Calculated properties

[r²SCAN+rVV10] amorphous Zn55In45 oxide (remark: a learned potential made the glass): mass density = 6.195 g/cm3, Young modulus = 97.4 GPa, average coordination number of the cations = 4.77, bond length averaged over all bonds = 2.073 Å, formation energy E_f = -1.64 eV per atom
[r²SCAN] MoWSiB glass (atomic ratio Mo:W:Si:B = 31:19:10:40) (remark: a learned potential made the glass): mass density = 10.13 g/cm3, formation energy E_f = -0.0410 eV per atom
[r²SCAN with HSE06's shift] GeSbSe glass (atomic ratio Ge:Sb:Se = 16:20:64) (remark: a learned potential made the glass): RI at 1550 nm = 2.777
[r²SCAN+rVV10] amorphous Si40Mg36Al24 oxide (remark: a learned potential made the glass): mass density = 2.772 g/cm3, Young modulus = 97.9 GPa, average coordination number of the cations = 4.37, bond length averaged over all bonds = 1.829 Å, formation energy E_f = -3.03 eV per atom
[r²SCAN with HSE06's shift] SiN:H glass (46 at.% Si, 46 at.% N and 8 at.% H, ρ = 2.984 g/cm³) (remark: a learned potential made the glass; this method failed a lab check: refractive index): RI at 633 nm = 2.439
[r²SCAN with HSE06's shift] GeTeSe glass (atomic ratio Ge:Te:Se = 47:17:36) (remark: a learned potential made the glass): RI at 1550 nm = 3.982
[r²SCAN+rVV10] amorphous Hf63Ti27Ta10 oxide (remark: a learned potential made the glass): mass density = 7.952 g/cm3, Young modulus = 140 GPa, average coordination number of the cations = 6.16, bond length averaged over all bonds = 2.057 Å, formation energy E_f = -3.54 eV per atom
[r²SCAN with HSE06's shift] Si19.1K11.5P5.3Ge2.3O61.8 glass (remark: a learned potential made the glass): theoretical optical band gap Eg from the Tauc plot = 5.76 eV, RI at 633 nm = 1.475
[r²SCAN] Al16.2Y9.6Si7.7B5O61.5 glass (remark: a learned potential made the glass): static relative permittivity εr = 8.55
[r²SCAN+rVV10] amorphous B43Al32Si25 oxide (remark: a learned potential made the glass): mass density = 2.211 g/cm3, Young modulus = 55.8 GPa, average coordination number of the cations = 3.68, bond length averaged over all bonds = 1.593 Å, formation energy E_f = -2.82 eV per atom
[r²SCAN] Zn23.6Ge12.7Al5.9O57.8 glass (remark: a learned potential made the glass): static relative permittivity εr = 10.2
[r²SCAN+rVV10] amorphous Ga12Ge7Te43S38 (remark: a learned potential made the glass): mass density = 4.467 g/cm3, Young modulus = 23.0 GPa, mean coordination number = 2.56, bond length averaged over all bonds = 2.471 Å, formation energy E_f = -0.205 eV per atom
[r²SCAN] amorphous Si74Ca14Mg7Al5 oxynitride with 74% N (remark: a learned potential made the glass): static relative permittivity εr = 9.67
[r²SCAN] GeSeS glass (atomic ratio Ge:Se:S = 5:35:60) (remark: a learned potential made the glass): static relative permittivity εr = 5.59
[r²SCAN with HSE06's shift] La17.1Si14Pb7.8O61.2 glass (remark: a learned potential made the glass): theoretical optical band gap Eg from the Tauc plot = 4.09 eV, RI at 633 nm = 1.955
[r²SCAN+rVV10] SbTe glass (atomic ratio Sb:Te = 34:66) (remark: a learned potential made the glass): mass density = 5.916 g/cm3, Young modulus = 22.4 GPa, mean coordination number = 2.58, bond length averaged over all bonds = 2.900 Å, formation energy E_f = 0.00921 eV per atom
[r²SCAN+rVV10] amorphous La60Hf40 oxynitride with 30% N (remark: a learned potential made the glass): mass density = 7.415 g/cm3, Young modulus = 92.9 GPa, average coordination number of the cations = 6.01, bond length averaged over all bonds = 2.361 Å, formation energy E_f = -3.04 eV per atom
[r²SCAN+rVV10] La–Zr–O–N glass (29.3 at.% La, 9.8 at.% Zr, 56.1 at.% O and 4.9 at.% N) (remark: a learned potential made the glass): mass density = 5.996 g/cm3, Young modulus = 89.7 GPa, average coordination number of the cations = 6.27, bond length averaged over all bonds = 2.386 Å, formation energy E_f = -3.49 eV per atom
[r²SCAN with HSE06's shift] amorphous Zn69Ga25In6 oxide (remark: a learned potential made the glass): RI at 633 nm = 1.988
[r²SCAN with HSE06's shift] Zn19.2Ge8.6W7.5Ga2.3O62.4 glass (remark: a learned potential made the glass): theoretical optical band gap Eg from the Tauc plot = 4.05 eV, RI at 633 nm = 1.905
[r²SCAN+rVV10] amorphous B70Si30 oxynitride with 40% N (remark: a learned potential made the glass): mass density = 2.121 g/cm3, Young modulus = 71.5 GPa, average coordination number of the cations = 3.23, bond length averaged over all bonds = 1.510 Å, formation energy E_f = -1.89 eV per atom
[r²SCAN+rVV10] Si14.1Y13.8Al9.3O62.8 glass (remark: a learned potential made the glass): mass density = 3.716 g/cm3, Young modulus = 109 GPa, average coordination number of the cations = 5.03, bond length averaged over all bonds = 1.999 Å, formation energy E_f = -3.38 eV per atom
[r²SCAN with HSE06's shift] Si21Li13.6B6.6O58.8 glass (remark: a learned potential made the glass): theoretical optical band gap Eg from the Tauc plot = 6.98 eV, RI at 633 nm = 1.500
[r²SCAN+rVV10] Bi26.4Ti11.3O62.3 glass (remark: a learned potential made the glass): mass density = 7.624 g/cm3, Young modulus = 67.9 GPa, average coordination number of the cations = 5.49, bond length averaged over all bonds = 2.208 Å, formation energy E_f = -2.00 eV per atom